Calculated properties

a mean-field microkinetic model on optB88-vdW//rev-vdW-DF2 (worse than guessing on published processes) gives plasma-free ALD of W onto W(110) from (η5-C5H5)2WH2 and CH<sub>3</sub>CH<sub>2</sub>OH, dosed in that order (doses: 10 Pa for 2 s then 100 Pa for 10 s, with 5 s purges) (remark: this model missed its lab check; the precursor already loosens a ligand as it lands; the model has no sink for the precursor's carbon, so any that stays limits growth; no growth of W, with solid C favoured; that may be false, as this functional puts deposition too far uphill) a net W atom uptake per ALD cycle at 100 °C of 0.00 atoms/nm², a net W atom uptake per ALD cycle at 200 °C of 0.00 atoms/nm², a net W atom uptake per ALD cycle at 300 °C of 0.00 atoms/nm² and a net W atom uptake per ALD cycle at 400 °C of 0.00 atoms/nm².